Calculated properties

cubic PuAlO$_3$ in Pm-3m | r2SCAN | energy separation to the next valence band of the same spin 0.95 eV
monoclinic VB$_2$O$_4$ in C2/c | r2SCAN+U | energy separation to the next valence band of the same spin 0.00 eV
monoclinic Re$_2$NS$_2$Cl$_{11}$ in C2/c | r2SCAN+rVV10 | energy separation to the next valence band of the same spin 0.00 eV
monoclinic PbFe$_3$P$_4$O$_{14}$ in P2$_1$/c | r2SCAN+U | energy separation to the next valence band of the same spin 0.08 eV
rhombohedral bismuth chromite in R-3c | r2SCAN+U | energy separation to the next valence band of the same spin 0.28 eV
rhombohedral IrIn$_2$MgO$_6$ in R3 | r2SCAN | energy separation to the next valence band of the same spin 0.22 eV
monoclinic PuAcBa$_2$O$_6$ in P2$_1$/c | r2SCAN | energy separation to the next valence band of the same spin 0.00 eV
hauerite (MnS2) in Pa-3 | r2SCAN | energy separation to the next valence band of the same spin 0.24 eV